Computed values

* Nb2Se (P4/nmm, no. 129), biaxially strained by -1% in the (001) plane: rVV10 theoretical bandgap 0.00 eV
* Al2RhFe (P4/mmm, no. 123): PBEsol polycrystalline P-wave velocity 7.068 km/s, polycrystalline shear wave velocity 4.052 km/s, θD from the mean sound velocity 580.9 K
* RuZrSi (Pnma, no. 62): SOGGA theoretical bandgap 0.00 eV [expt.: RuZrSi (Fe2P type, P-62m): band gap 0 eV (a metal, no gap)]
* Cu7Pt2 (P-31m, no. 162): r2SCAN E_f -0.08 eV/atom
* CuAg3S2 (I41/a, no. 88), biaxially strained by -1.6% in the (001) plane: PBEsol directionally averaged hole effective mass (harmonic mean) 0.518 m_e, median photon energy hν for optical transitions 3.228 eV, strain-induced change in total energy 0.809 meV/atom, mean in-plane normal stress in the tension-positive convention -0.355 GPa
* C12H4F4Cl2O2 (P-1, no. 2), at p = 4 GPa: M06-SX theoretical bandgap 2.26 eV
* TaRhCoHg (I-4m2): r2SCAN mean atomic volume 15.1 Å3/atom
* LiPd8 (I4/mmm, no. 139): MACE-MPA-0 (machine-learned potential) arithmetic mean of the Voigt and Reuss shear moduli 42.84 GPa, Hill Young's modulus EH 114.9 GPa, C11 194.9 GPa, C12 62.00 GPa, C13 105.9 GPa, C33 145.2 GPa
* MnCuRbTe2 (I-4m2, no. 119), uniaxial ε_[001] = +2.4%, ε⊥ = 0: r2SCAN theoretical bandgap 0.84 eV
* TlFe2S3 (Cmcm, no. 63): LDA theoretical bandgap 0.00 eV
* PdMnSeS3 (Cm, no. 8), under uniaxial strain of +1.6% in the [010] direction: LDA largest local magnetic moment (spin contribution) 2.660 μB
* SnGeSSe (Pm, no. 6), +0.75% shear, axes [100] and [001]: GW (G0W0@r2SCAN) theoretical bandgap 0.70 eV
* SrZrTeO6 (P312): r2SCAN conduction-band effective mass 0.58 m_e
* PdTeO3 (P21/m, no. 11): GW (G0W0@r2SCAN) theoretical bandgap 1.76 eV
* PtAgCuAl (Pmmm): OFR2 theoretical bandgap 0.00 eV
* MoRu3Ge4 (R3): HSE06 density of states within about 0.2 eV of the Fermi energy 0.393 states/eV per atom
* Sn3Cd3S4Se2 (C2/m, no. 12): PET-MAD-S 1.6 (machine-learned potential) (remark: without LO-TO splitting) highest phonon wavenumber at q = 0 (without LO–TO splitting) 228 cm⁻¹
* VTa3C4 (Pm-3m, no. 221): PET-MAD-S 1.6 (machine-learned potential) arithmetic mean of the Voigt and Reuss shear moduli 152.7 GPa, Hill Young's modulus EH 381.6 GPa, C11 609.0 GPa, C12 76.97 GPa, C44 103.4 GPa, Hill-averaged Poisson ratio 0.250
* Li2HgSnS2Te2 (C2): PBEsol mean atomic volume 27.0 Å3/atom
* TiZrSe2Te2 (P-3m1, no. 164): vdW-DF3-opt1 (remark: doubtful: it includes the strain energy of another functional's geometry) E_f -1.07 eV/atom
* Ga3Ir2Mg2 (C2/m, no. 12), biaxially strained by -2.4% in the (001) plane: PBEsol mean atomic volume 16.4 Å3/atom
* Mn2Mg2S3Te (Cm, no. 8), parallel spins: PBEsol a-axis lattice constant 7.098 Å, lattice parameter b 4.098 Å, unit cell dimension c 13.50 Å, density ρ 3.283 g/cm³, avg. NN distance rNN 2.452 Å
* AlNb3ZrN5 (Imm2, no. 44): PET-OMat-S (machine-learned potential) mean atomic volume 10.8 Å3/atom
* C6H6Se4 (P21), at 0.5 GPa: rVV10 (remark: doubtful) directionally averaged hole effective mass (harmonic mean) 1.485 m_e